First-principles data

vdW-DF-cx gives 1T-GeS2 [P-3m1] a formation enthalpy of -0.29 eV/atom. Experiment gives GeS2 (phase not stated) a formation enthalpy of -125.4 kJ/mol (298 K).

r2SCAN gives SrIr$_{8}$O$_{20}$ [P$\bar{4}$2$_{1}$m] a formation enthalpy of -0.97 eV/atom.

r²SCAN+rVV10 predicts that PbZn$_{26}$Te$_{27}$ [F$\bar{4}$3m] has a formation enthalpy of -0.50 eV/atom.

r²SCAN+rVV10 gives KNaSi10O21 [P2/c] a formation enthalpy of -2.94 eV/atom.

r2SCAN gives Y$_{2}$ON [R$\bar{3}$m] a formation enthalpy of -2.59 eV/atom.

r2SCAN gives Na2CaTaAs3 [Pnma] a formation enthalpy of -0.71 eV/atom.

r2SCAN gives Hf$_{11}$Nb$_{5}$N$_{16}$ [Cm] a formation enthalpy of -1.72 eV/atom.

r2SCAN predicts that Ba5IrPtIn [Ima2] has a formation enthalpy of -0.50 eV/atom.

r²SCAN+rVV10 predicts that MoIn15Al16Sb32 [P-42m] has a formation enthalpy of -0.17 eV/atom.

r2SCAN predicts that Ca$_{2}$ScSi$_{2}$ [P4/mbm] has a formation enthalpy of -0.54 eV/atom.

r²SCAN+rVV10 gives Ca$_{3}$GeSe$_{2}$S$_{2}$ [Cm] a formation enthalpy of -1.85 eV/atom.

r2SCAN predicts that Ni3SnGe2 [P6/mmm] has a formation enthalpy of -0.19 eV/atom.

r2SCAN predicts that Zr$_{3}$Ni$_{3}$Sb$_{4}$ [I$\bar{4}$3d] has a formation enthalpy of -0.71 eV/atom.

r2SCAN gives Fe$_{4}$B [P$\bar{4}$2$_{1}$c] a formation enthalpy of 0.02 eV/atom.

r2SCAN gives SrPrAlO$_{4}$ [I4mm] a formation enthalpy of -3.41 eV/atom.

r²SCAN+rVV10 predicts that Tl$_{2}$In$_{2}$SiS$_{6}$ [I4/mcm] has a formation enthalpy of -0.70 eV/atom.

r2SCAN predicts that TaIr$_{4}$Si [P2$_{1}$/m] has a formation enthalpy of -0.64 eV/atom.

r²SCAN+rVV10 predicts that ordered Ba$_{2}$Ge$_{0.5}$Si$_{0.5}$As$_{4}$ [I$\bar{4}$] has a formation enthalpy of -0.89 eV/atom.

r²SCAN+rVV10 gives K$_{2}$MgTe$_{2}$ [P$\bar{4}$m2] a formation enthalpy of -1.15 eV/atom.

r2SCAN predicts that MoFeP [P$\bar{6}$2m] has a formation enthalpy of -0.43 eV/atom.

r2SCAN gives Ga$_{24}$NbB$_{7}$N$_{32}$ [P1] a formation enthalpy of -0.60 eV/atom.

r2SCAN predicts that CuGe7V8O32 [Cm] has a formation enthalpy of -2.15 eV/atom.

PBEsol predicts that Ta$_{3}$Re$_{2}$ [I4/mmm] has a formation enthalpy of -0.38 eV/atom.

r²SCAN+U gives Ba$_{2}$ScMoO$_{6}$ [I4/mmm] a formation enthalpy of -3.12 eV/atom.